DFT results

Q: What does HSE06 on r2SCAN geometries give for an O atom (bonded to 2 In and 2 Zn; 2.81 Å from the defect) at interstitial H (charge -1; as H on metal; nearest metals In at 1.8 Å, In at 1.8 Å, In at 3.2 Å, In at 3.5 Å and In at 3.6 Å) in amorphous indium zinc oxide with an atomic In:Zn ratio of 2:1 (remark: such values missed their lab check; a learned potential made the glass; usually not the lowest form at this charge; includes a lasting rearrangement of the glass)?
A: The ¹⁷O C_Q is 3.85 MHz.

Task: estimate the HSE06 on r2SCAN geometries result for an O atom (bonded to 2 In and 2 Zn at 1.94 to 2.41 Å) in amorphous indium zinc oxide with an atomic In:Zn ratio of 1:2 (sample 4, generated by quenching, no defect introduced) (remark: such values missed their lab check; a learned potential made the glass).
Answer: ¹⁷O C_Q -2.55 MHz

Q: What does HSE06 on r2SCAN geometries give for an O atom (bonded to 1 In, 1 Ga and 1 Zn at 1.81 to 2.11 Å) in non-crystalline In–Ga–Zn oxide with [In]:[Ga]:[Zn] = 1:3:6 (sample 6, generated by quenching, no defect introduced) (remark: such values missed their lab check; a learned potential made the glass)?
A: The ¹⁷O C_Q is 4.72 MHz.

Task: estimate the HSE06 on r2SCAN geometries result for an O atom (bonded to 1 In and 2 Ga at 1.85 to 2.23 Å) in amorphous indium gallium oxide with an atomic In:Ga ratio of 1:5 (sample 5, generated by quenching, no defect introduced) (remark: such values missed their lab check; a learned potential made the glass).
Answer: ¹⁷O C_Q 4.66 MHz

Q: What does LAK on r2SCAN geometries give for an O atom (bonded to 3 In and 1 Zn; 3.47 Å from the defect) at an O vacancy (charge +2; the missing O was bonded to 1 In and 2 Ga; nearest metals In at 1.9 Å, Ga at 2.2 Å, Ga at 2.7 Å, Ga at 3.4 Å and Ga at 3.5 Å) in amorphous In-Ga-Zn oxide (In:Ga:Zn = 3:2:1) (remark: such values missed their lab check; a learned potential made the glass; includes a lasting rearrangement of the glass)?
A: The ¹⁷O C_Q is 2.05 MHz.

Q: What does HSE06 on r2SCAN geometries give for an O atom (bonded to 2 Ga and 1 Zn at 1.83 to 1.92 Å) in amorphous gallium zinc oxide with an atomic Ga:Zn ratio of 5:1 (sample 7, generated by quenching, no defect introduced) (remark: such values missed their lab check; a learned potential made the glass)?
A: The ¹⁷O C_Q is 6.74 MHz.

Task: estimate the LAK on r2SCAN geometries result for an O atom (bonded to 3 Ga; 2.67 Å from the defect) at an O vacancy with one H 3.0 Å away (charge -1; as H on metal; the missing O was bonded to 2 Ga and 2 Zn; the metals nearest to the vacant site are Ga at 1.1 Å, Ga at 1.7 Å, Zn at 2.5 Å, Ga at 3.2 Å and Zn at 3.4 Å) in amorphous gallium zinc oxide with an atomic Ga:Zn ratio of 2:1 (remark: such values missed their lab check; a learned potential made the glass; metals trap two of the electrons; includes a lasting rearrangement of the glass).
Answer: ¹⁷O C_Q 5.86 MHz

Task: estimate the DFT (r2SCAN) result for an O atom (bonded to 2 In and 1 Ga at 1.85 to 2.05 Å) in amorphous indium gallium oxide with an atomic In:Ga ratio of 1:2 (sample 3, generated by quenching, no defect introduced) (remark: such values missed their lab check; a learned potential made the glass).
Answer: ¹⁷O C_Q 2.57 MHz and quadrupolar asymmetry parameter η<sub>Q</sub> 0.33

Task: estimate the LAK on r2SCAN geometries result for an O atom (bonded to 3 In and 1 Ga; 3.51 Å from the defect) at an O vacancy holding one H (charge +1; as H on metal; the missing O was bonded to 1 In, 1 Ga and 1 Zn; nearest metals Ga at 1.7 Å, In at 2.3 Å, Zn at 2.4 Å, In at 3.3 Å and Zn at 3.3 Å) in amorphous In-Ga-Zn oxide (In:Ga:Zn = 2:1:2) (remark: such values missed their lab check; a learned potential made the glass).
Answer: ¹⁷O C_Q 2.56 MHz

Task: estimate the DFT (r2SCAN) result for an O atom (bonded to 2 In and 2 Zn at 1.97 to 2.06 Å) in amorphous In-Ga-Zn oxide (In:Ga:Zn = 5:1:3) (defect-free, quenched sample 6) (remark: such values missed their lab check; a learned potential made the glass).
Answer: ¹⁷O C_Q -1.93 MHz and quadrupolar asymmetry parameter η<sub>Q</sub> 0.36

Task: estimate the DFT (r2SCAN) result for an O atom (bonded to 2 Ga and 1 Zn; 3.41 Å from the defect) at an O vacancy (charge +2; the missing O was bonded to 4 Zn; nearest metals Zn at 1.8 Å, Zn at 2.1 Å, Zn at 2.4 Å, Zn at 2.5 Å and Ga at 3.0 Å) in amorphous gallium zinc oxide with an atomic Ga:Zn ratio of 1:1 (remark: such values missed their lab check; a learned potential made the glass).
Answer: ¹⁷O C_Q 5.27 MHz and quadrupolar asymmetry parameter η<sub>Q</sub> 0.52

Task: estimate the HSE06 on r2SCAN geometries result for an O atom (bonded to 3 In; 3.06 Å from the defect) at interstitial H (charge -1; as a hydroxyl; nearest metals In at 2.7 Å, In at 2.8 Å, In at 2.8 Å, In at 3.0 Å and In at 3.0 Å) in non-crystalline In–Ga–Zn oxide with [In]:[Ga]:[Zn] = 10:1:1 (remark: such values missed their lab check; a learned potential made the glass; metals trap two of the electrons, and in HSE06 such forms are almost never as stable as charge +1; includes a lasting rearrangement of the glass).
Answer: ¹⁷O C_Q 5.20 MHz

Task: estimate the DFT (r2SCAN) result for an O atom (bonded to 2 In and 1 Ga at 1.85 to 2.14 Å) in non-crystalline In–Ga–Zn oxide with [In]:[Ga]:[Zn] = 1:4:1 (sample 5, generated by quenching, no defect introduced) (remark: such values missed their lab check; a learned potential made the glass; the sign means little, as η is near 1).
Answer: ¹⁷O C_Q 5.24 MHz and quadrupolar asymmetry parameter η<sub>Q</sub> 0.96

Task: estimate the LAK on r2SCAN geometries result for an O atom (bonded to 1 Ga and 2 Zn; 3.22 Å from the defect) at an O vacancy holding one H (charge +1; as H on metal; the missing O was bonded to 1 Ga and 3 Zn; nearest metals Zn at 1.8 Å, Zn at 1.9 Å, Zn at 2.8 Å, Ga at 3.0 Å and Zn at 3.2 Å) in amorphous gallium zinc oxide with an atomic Ga:Zn ratio of 1:2 (remark: such values missed their lab check; a learned potential made the glass; includes a lasting rearrangement of the glass).
Answer: ¹⁷O C_Q -3.02 MHz

Q: What does LAK on r2SCAN geometries give for an O atom (bonded to 1 In, 1 Ga and 1 Zn; 2.92 Å from the defect) at an O vacancy holding one H (charge -1; as H on metal; the missing O was bonded to 2 In and 2 Zn; nearest metals In at 2.2 Å, In at 2.3 Å, Zn at 2.4 Å, Ga at 2.9 Å and Zn at 3.0 Å) in non-crystalline In–Ga–Zn oxide with [In]:[Ga]:[Zn] = 2:1:3 (remark: such values missed their lab check; a learned potential made the glass; it may ionize in a larger cell; metals trap two of the electrons, and in HSE06 such forms are almost never as stable as charge +1)?
A: The ¹⁷O C_Q is 4.40 MHz.

Q: What does HSE06 on r2SCAN geometries give for an O atom (neighbours Ga at 1.88 Å (which has 4 O), Zn at 1.99 Å (4 O), Zn at 2.01 Å (4 O), Zn at 2.02 Å (4 O); 2.99 Å from the defect) at an O vacancy holding one H (charge +1; as H on metal; the missing O was bonded to 2 Ga and 1 Zn; nearest metals Ga at 1.8 Å, Zn at 2.2 Å, Ga at 2.9 Å, Zn at 3.1 Å and Zn at 3.2 Å) in amorphous In-Ga-Zn oxide (In:Ga:Zn = 1:1:2) (remark: such values missed their lab check; a learned potential made the glass; includes a lasting rearrangement of the glass)?
A: The ¹⁷O C_Q is -3.07 MHz and the quadrupolar asymmetry parameter η<sub>Q</sub> is 0.42.

Task: estimate the HSE06 on r2SCAN geometries result for an O atom (bonded to 2 In and 2 Zn; 3.06 Å from the defect) at an O vacancy holding one H (charge +1; as H on metal; the missing O was bonded to 4 Zn; nearest metals Zn at 1.9 Å, Zn at 1.9 Å, Zn at 1.9 Å, Zn at 2.2 Å and Ga at 3.4 Å) in non-crystalline In–Ga–Zn oxide with [In]:[Ga]:[Zn] = 5:1:6 (remark: such values missed their lab check; a learned potential made the glass; the sign means little, as η is near 1).
Answer: ¹⁷O C_Q 1.41 MHz

Q: What does DFT (r2SCAN) give for an O atom (bonded to 1 In and 3 Zn; to 1 In and 2 Zn without the defect; 2.97 Å from the defect) at interstitial H (charge -1; as a hydroxyl; nearest metals Ga at 2.4 Å, Ga at 2.7 Å, Ga at 2.7 Å, In at 2.7 Å and In at 2.8 Å) in non-crystalline In–Ga–Zn oxide with [In]:[Ga]:[Zn] = 1:3:2 (remark: such values missed their lab check; a learned potential made the glass; metals trap two of the electrons, and in HSE06 such forms are almost never as stable as charge +1)?
A: The ¹⁷O C_Q is -2.52 MHz and the quadrupolar asymmetry parameter η<sub>Q</sub> is 0.55.

Task: estimate the DFT (r2SCAN) result for an O atom (bonded to 3 In and 1 Ga; to 2 In and 1 Ga without the defect; 3.55 Å from the defect) at interstitial H (charge -1; as a hydroxyl; nearest metals Ga at 2.3 Å, In at 2.8 Å, In at 2.8 Å, In at 2.9 Å and Ga at 2.9 Å) in amorphous In-Ga-Zn oxide (In:Ga:Zn = 2:3:1) (remark: such values missed their lab check; a learned potential made the glass; metals trap two of the electrons, and in HSE06 such forms are almost never as stable as charge +1; includes a lasting rearrangement of the glass).
Answer: ¹⁷O C_Q 1.92 MHz and quadrupolar asymmetry parameter η<sub>Q</sub> 0.81

Q: What does HSE06 on r2SCAN geometries give for an O atom (bonded to 2 Ga and 1 Zn; 3.39 Å from the defect) at an O vacancy (charge +2; the missing O was bonded to 1 In, 1 Ga and 2 Zn; nearest metals Ga at 2.5 Å, In at 2.6 Å, Zn at 2.6 Å, Zn at 3.4 Å and Ga at 3.5 Å) in non-crystalline In–Ga–Zn oxide with [In]:[Ga]:[Zn] = 1:2:1 (remark: such values missed their lab check; a learned potential made the glass)?
A: The ¹⁷O C_Q is 6.12 MHz.

Q: What does LAK on r2SCAN geometries give for an O atom (bonded to 3 In; 3.85 Å from the defect) at interstitial H (charge -1; as H on metal; nearest metals Ga at 1.7 Å, In at 1.8 Å, Ga at 2.7 Å, In at 3.1 Å and Ga at 3.3 Å) in amorphous indium gallium oxide with an atomic In:Ga ratio of 1:1 (remark: such values missed their lab check; a learned potential made the glass; usually not the lowest form at this charge; includes a lasting rearrangement of the glass)?
A: The ¹⁷O C_Q is 4.90 MHz.

Task: estimate the DFT (r2SCAN) result for an O atom (bonded to 3 In and 1 Zn; to 3 In without the defect; 3.10 Å from the defect) at an O vacancy holding one H (charge -1; as H on metal; the missing O was bonded to 4 In; nearest metals In at 2.1 Å, In at 2.1 Å, In at 2.5 Å, In at 2.6 Å and In at 2.8 Å) in amorphous In-Ga-Zn oxide (In:Ga:Zn = 3:1:1) (remark: such values missed their lab check; a learned potential made the glass; it may ionize in a larger cell; metals trap two of the electrons, and in HSE06 such forms are almost never as stable as charge +1).
Answer: ¹⁷O C_Q 4.41 MHz and quadrupolar asymmetry parameter η<sub>Q</sub> 0.77

Task: estimate the LAK on r2SCAN geometries result for an O atom (bonded to 3 In and 1 Ga; 3.01 Å from the defect) at an O vacancy holding one H (charge +1; as H on metal; the missing O was bonded to 4 In; nearest metals In at 2.2 Å, In at 2.3 Å, In at 2.3 Å, In at 2.4 Å and In at 3.6 Å) in amorphous indium gallium oxide with an atomic In:Ga ratio of 3:1 (remark: such values missed their lab check; a learned potential made the glass).
Answer: ¹⁷O C_Q -2.80 MHz

Task: estimate the DFT (r2SCAN) result for an O atom (bonded to 3 Ga; 2.94 Å from the defect) at interstitial H (charge +1; as a hydroxyl; nearest metals Ga at 2.4 Å, Ga at 2.5 Å, Ga at 3.0 Å, Ga at 3.1 Å and Ga at 3.2 Å) in Ga<sub>2</sub>O<sub>3</sub> in the amorphous phase (remark: such values missed their lab check; a learned potential made the glass).
Answer: ¹⁷O C_Q 5.63 MHz and quadrupolar asymmetry parameter η<sub>Q</sub> 0.16